formula  system  method  remark  charge state of lowest formation energy with EF at the VBM of In₂O₃ in the bixbyite structure [e]  q_stable (EF = E_CBM of bixbyite In₂O₃) [e]
V_O near the a-Al₂O₃/bixbyite-In₂O₃(001) interface  z = 0.0 Å into amorphous Al₂O₃, with z = 0 at interface 2  HISS  one site in one model; shallow levels aren't counted; the defect moves or rebonds away from this site; includes a wider rearrangement of the stack; a lower structure may be missing  2  0.00